Computed values

crystal  space group  system  method  result
tetragonal Al<sub>4</sub>C<sub>2</sub>SSe  #82  substitutional Cl on the Se site, on 1 of 8 sublattice sites  SevenNet-0 (machine-learned potential)  substitutional energy -0.83 eV
TiBiSe2  P-6m2  -  r²SCAN  a 3.554 Å; lattice parameter c 9.006 Å